According to r2SCAN+rVV10, K4Dy3PuS8 in R-3m, No. 166 has an average electron effective mass of 8.90 mₑ.